Relaxed structures from a DFT study of the reaction NbCl5* → NbCl4* + Cl* on Si-terminated NbSi2(10-12) precovered with 6.5 CH3 per nm²

They can include metastable forms and reference structures, such as a clean host or a free molecule. Learned potentials proposed many of the starting structures, and made any amorphous part.

A slab (C10H30Nb27Si60), relaxed in rev-vdW-DF2 with the first 45 atoms held:
127
Lattice="14.3393 0 0 -4.658 10.7008 0 0 0 25" pbc="T T F"
Si 10.837 1.617 6
Si 6.56 2.243 6.037
Si -0.275 5.184 6
Si 9.787 5.81 6.037
Si 2.952 8.751 6
Si -1.325 9.377 6.037
Si 13.782 0.504 6.487
Si 2.67 4.071 6.487
Si 5.897 7.638 6.487
Nb 8.364 0.541 6.881
Si 4.105 1.081 6.863
Nb 11.592 4.108 6.881
Si 7.332 4.648 6.863
Nb 0.479 7.674 6.881
Si 10.559 8.215 6.863
Nb 0.284 2.986 7.313
Nb 3.511 6.553 7.313
Nb 6.738 10.12 7.313
Nb 1.702 0.082 7.744
Nb 4.929 3.648 7.744
Nb 8.156 7.215 7.744
Si 9.119 3.031 7.763
Si -1.993 6.598 7.763
Si 1.234 10.165 7.763
Si 12.238 1.901 8.138
Si 1.126 5.468 8.138
Si 4.353 9.035 8.138
Si 6.803 2.023 8.588
Si 2.526 2.649 8.626
Si 10.03 5.59 8.588
Si 5.753 6.216 8.626
Si -1.082 9.157 8.588
Si 8.981 9.783 8.626
Si 9.748 0.911 9.076
Si -1.364 4.478 9.076
Si 1.863 8.045 9.076
Nb 4.331 0.947 9.47
Si 0.071 1.487 9.451
Nb 7.558 4.514 9.47
Si 3.298 5.054 9.451
Nb 10.785 8.081 9.47
Si 6.525 8.621 9.451
Nb 10.589 3.393 9.901
Nb -0.523 6.96 9.901
Nb 2.704 10.526 9.901
Nb 12.014 0.475 10.341
Si 5.098 3.427 10.298
Nb 0.894 4.057 10.323
Si 8.302 7.021 10.324
Nb 4.124 7.639 10.286
Si -2.804 10.59 10.338
Si 8.2 2.286 10.678
Si 11.438 5.876 10.662
Si 0.334 9.433 10.697
Si 1.747 6.654 11.132
Si 4.966 10.215 11.196
Si 2.738 2.446 11.25
Si 12.842 3.093 11.265
Si 5.979 6.044 11.253
Si 9.209 9.574 11.27
Si 8.921 4.95 11.649
Si 5.717 1.347 11.809
Si -2.163 8.48 11.773
Nb 0.334 1.402 11.991
Nb 3.561 4.979 11.985
Si -0.755 5.453 12.102
Nb 6.739 8.511 12.062
Si 10.369 1.844 12.158
Si 2.533 9.024 12.163
Nb 6.585 3.803 12.343
Nb 3.394 0.208 12.381
Nb 9.812 7.325 12.374
Nb 7.996 0.901 12.822
Nb 11.137 4.469 12.781
Nb 0.141 7.946 12.794
Si 12.409 0.475 12.926
Si 1.256 4.263 12.9
Si 4.357 7.34 12.866
Si 4.228 2.764 13.164
Si 7.478 6.149 13.244
Si -3.592 9.905 13.271
Si 8.907 3.235 13.619
Si -2.212 6.725 13.576
Si 1.058 10.243 13.684
Si 2.135 6.476 13.792
Si 4.573 9.508 13.751
Si 12.052 2.519 14.054
H 7.235 8.728 14.136
H 0.634 2.054 14.208
C 7.49 9.818 14.278
C 0.693 3.17 14.351
H 3.222 0.713 14.537
C 3.665 1.746 14.687
H -0.295 3.534 14.679
H 8.459 9.739 14.786
H -0.199 7.921 14.912
H 7.898 1.216 14.979
H 6.771 10.203 15.008
C -1.147 7.309 15.065
C 8.451 2.189 15.187
H 2.888 2.279 15.245
H 1.388 3.313 15.191
C -3.657 9.721 15.207
H 4.527 1.605 15.348
H -0.81 6.406 15.596
H 10.215 8.797 15.58
C 4.696 9.18 15.649
H -2.622 9.753 15.578
C 1.14 10.258 15.62
H -4.18 10.586 15.644
C 2.411 6.066 15.651
H -1.745 7.924 15.748
H 9.299 1.913 15.826
H 7.725 2.779 15.766
H 3.307 5.441 15.787
C 12.135 2.019 15.908
H 5.468 8.431 15.879
H 1.8 9.429 15.912
H 3.729 8.78 15.984
H 0.146 10.057 16.049
H 6.197 0.476 16.074
H 13.082 1.508 16.139
H 1.539 5.532 16.063
H 11.315 1.336 16.178
H 2.535 6.987 16.241
H 4.891 10.097 16.225
H 12.054 2.922 16.532
